* K$_{3}$YPu$_{2}$Te$_{6}$ in C2/m: r²SCAN+rVV10 number of 5s electrons per tellurium atom in filled states 1.7, barycentre of the filled part of the Te 5s band referenced to the valence band edge E$_{v}$ -10.19 eV, number of 5p electrons per tellurium atom in filled states 4.7, barycentre of the filled part of the Te 5p band referenced to the valence band edge E$_{v}$ -1.79 eV